optB88-vdW//r²SCAN+rVV10 run on α-cristobalite SiO2(101) with 4.9 single silanols per nm², tricarbonyl(trimethylenemethane)ruthenium adsorbed, 1.63 nm² cell (remark: not checked against measurements) finished: adsorption energy for molecular (undissociated) adsorption, negative if favourable = -0.70 eV
HSE06-D3(BJ)//r²SCAN+rVV10 run on amorphous HfO₂ with 6.7×10¹⁴ OH/cm², reaction Ru(acac)3 → Ru(acac)2* + acac* (Ru(acac)3 = tris(acetylacetonato)ruthenium), slab cell with a surface area of 2.39 nm² (remark: r2SCAN+rVV10 missed its lab check on barriers; a higher saddle may lie on the way; a lower path may exist; one patch of a glass that a learned potential made; the saddle covers only part of the step) finished: barrier height measured from the adsorbed state = 1.95 eV, TS energy relative to separated reactants = 0.10 eV
RPBE//r²SCAN+rVV10 run on bare (111) face of copper, reaction C4H7O2* → C3H7* + CO2 at a full inhibitor layer of butanoic acid (bound by nPrCOOH → C4H7O2* + ½ H2; 6.1 per nm²), slab cell with a surface area of 1.48 nm² (remark: r2SCAN+rVV10 missed its lab check on layers' densities and losses; the gaseous product is hardly bound there) finished: reaction energy excluding product desorption = 3.03 eV
transition-state theory on r²SCAN+rVV10 run on bare (0001) face of ruthenium, reaction RuO4 → RuO3* + O* at a full inhibitor layer of diethyl sulfide (bound by Et2S → C2H5S* + C2H5*; 2.5 per nm²), less one molecule per cell,, 10 Pa gas pressure, 1.57 nm² cell (remark: not checked against measurements; a structure isn't fully relaxed; from a constrained structure, not a true saddle; the inhibitors move aside, over an unknown barrier; the product can fall back, so it assumes a further step that takes 1 s; with estimated vibrations) finished: log10 of the site-normalized net reaction rate in s⁻¹ at 150 °C, with competing channels neglected = 3.6, log10 of the site-normalized net reaction rate in s⁻¹ at 250 °C, with competing channels neglected = 3.0, log10 of the site-normalized net reaction rate in s⁻¹ at 350 °C, with competing channels neglected = 2.7
r²SCAN+rVV10 run on TiN(100) (clean surface), reaction NiCp2 → C10H9Ni* + H* (by C-H scission, with the H going to the surface's N; NiCp2 = bis(cyclopentadienyl)nickel), slab cell with a surface area of 1.16 nm² finished: d_H-N (new bond, product state) = 1.04 Å
optB88-vdW//r²SCAN+rVV10 run on model native oxide of Mo: a-MoO₃, 4.1 OH nm⁻², reaction Ru(EtCp)2 → C14H17Ru* + H* (by C-H scission; Ru(EtCp)2 = bis(ethylcyclopentadienyl)ruthenium) at a full inhibitor layer of (dimethylamino)trimethylsilane (bound by SiMe3(NMe2) + H* → SiC3H9* + C2H7N; 2.7 per nm²), less one molecule per cell,, slab cell with a surface area of 1.46 nm² (remark: not checked against measurements; a lower path may exist; a surface atom is drawn up, over an unknown barrier; from a constrained structure, not a true saddle; one patch of a glass that a learned potential made) finished: TS energy relative to separated reactants = -0.15 eV, barrier height measured from the adsorbed state = 1.37 eV, change in transition-state energy on inhibition, inhibited minus uninhibited, most favourable site on each surface = -0.03 eV
transition-state theory on r²SCAN+rVV10 run on amorphous Al₂O₃ with 7.2×10¹⁴ OH/cm², MoCl5 adsorbed on a full inhibitor layer of benzoic acid (bound by PhCOOH + OH* → C7H5O2* + H2O; 4.5 per nm²), less one molecule per cell,, slab cell with a surface area of 1.11 nm² (remark: not checked against measurements; one patch of a glass that a learned potential made; the slab has a lower form; with estimated vibrations) finished: activation energy of non-dissociative desorption at 400 °C (Arrhenius) = 0.62 eV, log10(ν_des / s⁻¹) for desorption of the intact molecule at 400 °C = 16.5, log10 of the rate constant for non-dissociative desorption in s⁻¹ at 250 °C = 10.5, log10 of the rate constant for non-dissociative desorption in s⁻¹ at 400 °C = 11.9, log10 of the rate constant for non-dissociative desorption in s⁻¹ at 550 °C = 12.7
r²SCAN+rVV10 run on bare (110) face of tungsten, MoF6 adsorbed on a full inhibitor layer of butylphosphonic acid (bound by BuPO3H2 → PC4H10O3* + ½ H2; 5.4 per nm²), less one molecule per cell,, slab cell with a surface area of 1.48 nm² (remark: the reference layer relaxed to a lower form) finished: closest F···H contact, F of the molecule to H of an inhibitor = 1.40 Å, shortest distance from the molecule's F to the surface's W = 2.11 Å, height of the precursor Mo atom above the topmost heavy atom of the undisturbed layer = -4.0 Å, net Bader charge on the adsorbed molecule = -1.81 e